Q: What does r²SCAN give for tetragonal Hf2FePdP2 [P-4m2, #115]?
A: The m_e* is 0.37 m_e.

Task: estimate the HSE result for triclinic GaB4As3PSb [P1, #1] (at p = 12 GPa) (remark: doubtful).
Answer: m_e* 0.29 m_e

Task: estimate the rVV10 result for trigonal Pt3Nb2S8 [P-3m1, #164].
Answer: m_e* 1.07 m_e

Task: estimate the LDA result for orthorhombic LiAuSe [Cmcm, #63] (remark: doubtful: it relaxed to a cell whose proportions differ from the given one's by over 8%).
Answer: m_e* 0.32 m_e

Q: What does WC give for AgBaCoH6 [F-43m]?
A: The m_e* is 0.94 m_e.

Task: estimate the r²SCAN+D3(BJ) result for β-V2O5 [P21/m] (remark: doubtful).
Answer: m_e* 1.09 m_e

Q: What does LDA give for LiLuS2 [R-3m] (-3% biaxial strain in the (0001) plane)?
A: The m_e* is 0.36 m_e.

Task: estimate the r²SCAN result for Sr2LuBiO6 [C2/m] (remark: doubtful).
Answer: m_e* 0.50 m_e

Q: What does GGA-PBEsol give for rhombohedral ordered In0.2Al0.8As0.8Sb0.2 [R3m, #160] ((0001)-plane biaxial strain: -1%)?
A: The m_e* is 0.08 m_e.

Task: estimate the r²SCAN result for ferroelectric LiTaO3 [R3c, #161] (+2% uniaxial strain parallel to [1-100]) (remark: doubtful).
Answer: m_e* 0.94 m_e

Q: What does HSE give for WO3 [P-421m] (-0.8% uniaxial strain along [001]) (remark: doubtful)?
A: The m_e* is 0.39 m_e.
Experiment gives unstrained WO3 (P21/c) an electron mass of 0.9 m_e (298 K, approximate value).

Task: estimate the GGA-PBEsol result for rhombohedral GaAl3BN5 [R3m, #160] (with the lattice vectors of InAl3BN5).
Answer: m_e* 0.41 m_e

Q: What does r²SCAN give for rhombohedral CsHgN3O6 [R3, #146] ((0001)-plane biaxial strain: -4.5%) (remark: doubtful: two programs disagree under PBEsol)?
A: The m_e* is 0.50 m_e.

Task: estimate the r²SCAN result for orthorhombic BiNbO4 [Cmc21, #36] ((001)-plane biaxial strain: +0.75%).
Answer: m_e* 0.95 m_e

Task: estimate the r²SCAN+D3(BJ) result for orthorhombic H4Hg2As2BrCl [Pmm2, #25].
Answer: m_e* 0.43 m_e

Task: estimate the r²SCAN result for orthorhombic MgScNO [Pbcm, #57] (at p = 6 GPa).
Answer: m_e* 0.65 m_e

Q: What does PBEsol+D3 give for tetragonal ordered MgSn0.5Si0.5N2 [I-42m, #121] (at p = 1.5 GPa)?
A: The m_e* is 0.24 m_e.

Task: estimate the PBEsol+SOC result for trigonal InAl5P2As4 [P3m1, #156] ((0001)-plane biaxial strain: -1%).
Answer: m_e* 0.33 m_e

Q: What does r²SCAN give for trigonal ordered Cd0.625Hg0.375S [P3m1, #156] ((11-20) in-plane biaxial strain of +1.6%, no out-of-plane cell relaxation)?
A: The m_e* is 0.09 m_e.

Task: estimate the LDA result for Al2NP [Cm].
Answer: m_e* 0.30 m_e

Q: What does r²SCAN give for CaBi2ZrO6 [R3]?
A: The m_e* is 0.93 m_e.

Task: estimate the GGA-PBEsol result for Na2MgTiS4 [I-42m].
Answer: m_e* 1.36 m_e

Q: What does PBEsol+D3(BJ) give for trigonal MgBeZn2Te4 [P3m1, #156]?
A: The m_e* is 0.13 m_e.

Q: What does GGA-PBEsol give for triclinic ordered Ba2CN2BrI0.5Cl0.5 [P1, #1]?
A: The m_e* is 0.46 m_e.

Q: What does MGGAC give for orthorhombic Ba2ZnO3 [Immm, #71] (+1% uniaxial strain parallel to [100])?
A: The m_e* is 0.63 m_e.

Task: estimate the MS1 result for Al2PSb [I-42d] (-2.4% uniaxial strain along [100], other dimensions held).
Answer: m_e* 0.34 m_e

Task: estimate the rVV10 result for C8H2Cl4O4 [C2/m] (at 4.5 GPa).
Answer: m_e* 2.10 m_e

Task: estimate the HSE06+D3(BJ) result for C8H6Te2 [P21/c] (remark: doubtful).
Answer: m_e* 1.74 m_e

Q: What does rVV10 give for rhombohedral ordered Cd0.75Zn0.25Se [R3m, #160]?
A: The m_e* is 0.04 m_e.

Task: estimate the rVV10 result for cubic Xe [Im-3m, #229] (shear strain of +3.6% between the [001] and [110] directions).
Answer: m_e* 0.36 m_e

Q: What does HSE06+D3(BJ) give for alpha-Bi2SeO5 [Aem2] (+3.6% shear strain between [001] and [100]) (remark: doubtful)?
A: The m_e* is 0.66 m_e.

Q: What does r²SCAN give for trigonal ordered Rb0.5K0.5AgTe [P-3m1, #164]?
A: The m_e* is 0.11 m_e.